Simulation summary

compound  functional  remark  result
As_S in free-standing monolayer 2H-MoS₂  rev-vdW-DF2  a lower bound, as the guest's own compounds aren't counted; not checked against measurements  E_f(q = 0), Mo-rich, μ_As = μ(solid As) 0.82 eV; E_f(q = 0), S-rich, μ_As = μ(solid As) 2.16 eV
Sn_Mo in free-standing monolayer 2H-MoSe₂  rev-vdW-DF2  not checked against measurements  formation energy when neutral (from α-Sn and bcc Mo) 4.35 eV
an adatom of Li on free-standing monolayer 2H-WS2  rev-vdW-DF2  depends on the cell's size; not checked against measurements  neutral defect formation energy referenced to bcc Li 0.11 eV
Ta_Pt in free-standing monolayer 1T-PtSe₂  hybrid DFT (HSE06)  a hybrid suits the metal reservoir poorly; a lower bound, as the guest's own compounds aren't counted; not checked against measurements  defect formation energy in the neutral charge state, Pt-rich limit, bulk bcc Ta as the Ta reservoir -0.34 eV; defect formation energy in the neutral charge state, Se-rich limit, bulk bcc Ta as the Ta reservoir -1.89 eV
Pb on B's site in free-standing monolayer h-BN  hybrid DFT (HSE06)  depends on the cell's size; a lower bound, as the guest's own compounds aren't counted; not checked against measurements  formation energy in charge state 0, B-rich conditions, with Pb in equilibrium with fcc Pb 7.22 eV; formation energy in charge state 0, N-rich conditions, with Pb in equilibrium with fcc Pb 4.55 eV
substrate-free 1L 2H-MoTe₂ with one P adatom  r2SCAN+rVV10  not checked against measurements  formation energy when neutral (from black P) 2.86 eV
N_Se in freestanding 1L WSe₂ (2H phase, biaxial strain ε = −2%)  r2SCAN+rVV10  not checked against measurements  formation energy of the neutral defect relative to gas-phase N₂ and solid Se 0.94 eV
O on Se's site in free-standing monolayer 1T-ZrSe2  r2SCAN+rVV10  a lower bound, as the guest's own compounds aren't counted; not checked against measurements  neutral defect formation energy (Zr-rich, O from O₂ gas) -5.00 eV; neutral defect formation energy (Se-rich, O from O₂ gas) -2.76 eV